- La-Pd-Cd compound LaPdCd (P$\bar{6}$2m), (10$\bar{1}$0) slab, 19.8 Å film: r2SCAN+D3(BJ)-ATM+SOC density of states N(E) averaged over approximately E$_F$ ± 0.2 eV 0.717 states/eV per atom
- Pt-Au-Zn compound Pt$_3$AuZn$_4$ (P4/mmm), (110) slab, 4.0 Å film: SevenNet-l3i5 (machine-learned potential) γ$_{surf}$ 1.35 J/m2
- ordered Sn$_{0.2}$Si$_{0.8}$ (Imm2): sX-LDA calculated bandgap 0.46 eV
- disodium peroxide (11$\bar{2}$0) surface (P6$_3$/mmc), 7.4 Å film: HSE06 ionisation energy 3.75 eV